Calculated properties

## NbBiPb2O6 in C2/m, no. 12
r²SCAN results
energy of formation: -1.86 eV per atom

## PbHg2ZnTe4 in Pmm2
PBEsol+D3 results
volume: 34.8 Å³ per atom

## Heusler TiRu2Sn in Fm-3m
rSCAN results
volume: 15.3 Å³ per atom

## Ti6CN5 in P-31m, no. 162
HSE results
calculated band gap: 0.00 eV

## HfSrN2 in P4/nmm, no. 129
HSE results
calculated smallest direct gap: 2.570 eV

## SnGe2C in R3m, no. 160, at 2 GPa
HSE results
volume: 18.9 Å³ per atom

## HgCdSe2 in I-42d, no. 122
r²SCAN results
lattice constant a: 6.154 Å
lattice constant c: 12.33 Å
density: 6.698 g/cm³
mean distance to the nearest neighbour: 2.661 Å
mean distance from Se to its 4 nearest neighbours: 2.667 Å

## KTlPb2Br6 in R3
MACE-MPA-0 (machine-learned potential) results
energy of formation: -1.25 eV per atom

## Rh2Ta in Cmmm, no. 65, +0.8% biaxial strain in the (001) plane
rVV10 results
density of states within about 0.2 eV of the Fermi level: 0.490 states/eV per atom

## Nb2MoCN2 in I4/mmm, no. 139
HSE results
remark: doubtful: it includes the strain energy of another functional's geometry
energy of formation: -0.67 eV per atom

## Rb2NaN in C2, no. 5
MACE-MPA-0 (machine-learned potential) results
remark: doubtful; without LO-TO splitting
top optical phonon: 426 cm⁻¹

## BaNiF6 in R-3
GGA-PBEsol results
calculated band gap: 1.52 eV

## VC2 in P6/mmm, on the lattice of VB2
AM05 results
lowest optical phonon at the zone centre (negative if imaginary): -449.4 cm⁻¹

## AlGa2AsSb2 in P3m1, no. 156
DFT-LDA results
volume: 26.2 Å³ per atom

## SnSi2 in I41/amd
HSE results
calculated band gap: 0.63 eV

## Ca2Ge4As3P in Pm, no. 6
rVV10 results
energy of formation: -0.45 eV per atom